crystal, symmetry, case, theory, result
Pt2Cu5Ni, #139, (100) in-plane biaxial strain of -2%, BEEF-vdW, total energy per atom referenced to zero strain 8.392 meV/atom; mean in-plane normal stress in the tension-positive convention -5.074 GPa
ZrPtSSe3, #156, (0001) in-plane biaxial strain of +0.75%, SCAN+rVV10, total energy per atom referenced to zero strain 1.320 meV/atom; mean in-plane normal stress in the tension-positive convention 1.271 GPa
CaAl2O4, #11, -2.4% [100] uniaxial strain, rigid-ion Morse (force field), total energy per atom referenced to zero strain 6.423 meV/atom; applied uniaxial stress (σ > 0 for tension) -8.498 GPa
NaAg3ZrSe4, #215, "(111)-plane biaxial strain: +2%, cell clamped out of plane", r2SCAN, total energy per atom referenced to zero strain 4.516 meV/atom; mean in-plane normal stress in the tension-positive convention 1.244 GPa
CdCN2, #166, (0001) in-plane biaxial strain of +0.5%, rev-vdW-DF2, total energy per atom referenced to zero strain 0.259 meV/atom; mean in-plane normal stress in the tension-positive convention 0.611 GPa
gamma-GaSe, R3m, +1.6% uniaxial strain along [1-100], rev-vdW-DF2, total energy per atom referenced to zero strain 1.598 meV/atom; applied uniaxial stress (σ > 0 for tension) 1.284 GPa
Mg2C3, #12, +1.2% [001] uniaxial strain, LDA, total energy per atom referenced to zero strain 0.398 meV/atom; applied uniaxial stress (σ > 0 for tension) 1.001 GPa
TaFePtPd, #119, (001) in-plane biaxial strain of -2%, PET-OMat-S (machine-learned potential), total energy per atom referenced to zero strain 10.71 meV/atom; mean in-plane normal stress in the tension-positive convention -5.862 GPa